Calculated properties

1. nickel disilicide (NiSi2) in Fm-3m, K dopant on a Si site, chemical potentials bounded by the elemental phases or spontaneous vacancy formation, competing compounds not considered: PBEsol on r²SCAN geometries (remark: not checked against measurements) dissolution energy of K from bulk K (Ni-rich) 3.73 eV, dissolution energy of K from bulk K (Si-rich) 4.41 eV
2. ruthenium aluminide (RuAl) in Pm-3m, Ca dopant on a Ru site, chemical potentials bounded by the elemental phases or spontaneous vacancy formation, competing compounds not considered: RPBE on r²SCAN geometries (remark: not checked against measurements) dissolution energy of Ca from bulk Ca (Ru-rich) 2.42 eV, dissolution energy of Ca from bulk Ca (Al-rich) 1.15 eV
3. dimolybdenum carbide (Mo2C) in Pbcn, Pt dopant on a Mo site, chemical potentials bounded by the elemental phases or spontaneous vacancy formation, competing compounds not considered: r2SCAN meta-GGA (remark: not checked against measurements) dissolution energy of Pt from bulk Pt (Mo-rich) 1.55 eV, dissolution energy of Pt from bulk Pt (C-rich) 1.30 eV
4. titanium disilicide (TiSi2) in Fddd, Ir dopant on a Si site: PBEsol on r²SCAN geometries (remark: not checked against measurements) solution energy of Ir relative to bulk Ir and bulk Si 1.16 eV
5. niobium trialuminide (NbAl3) in I4/mmm, Be dopant on a Nb site: optB86b-vdW on r²SCAN geometries (remark: not checked against measurements) solution energy of Be relative to bulk Be and bulk Nb 3.55 eV
6. x = 1.5 composition of a-SiOₓ modeled by Si44O66, one N2 molecule, min.-energy site, 1 cell, d(center–nearest atom) = 3.05 Å in pristine glass, min. contact d(N···O) = 2.95 Å: r²SCAN+rVV10 (remark: not checked against measurements; the glass is a bond-switching model) dissolution energy (referenced to the free gas, negative if favorable) -0.30 eV, ΔZPE of dissolution 0.03 eV
7. interstitial Rh in amorphous Al3O3N, defect charge +3, EF at mid-gap, mean over cells (lowest-energy site in each): HSE06 on r²SCAN geometries (remark: not checked against measurements; a learned potential made the glass; the glass settled further in some cells) insertion energy relative to an isolated Rh atom -0.01 eV
8. Nb4N3 in I4/mmm, Ta dopant on a Nb site, lowest-energy inequivalent site: optB86b-vdW on r²SCAN geometries (remark: not checked against measurements) solution energy of Ta relative to bulk Ta and bulk Nb 0.08 eV